Simulation summary

When tetragonal Cu2TlInSe4 (space group I-4, No. 82) is calculated with optB88-vdW (remark: doubtful: it includes the strain energy of another functional's geometry), the energy of mixing from CuInSe2 and CuTlSe2 in the I-42d structure is 0.440 meV/atom.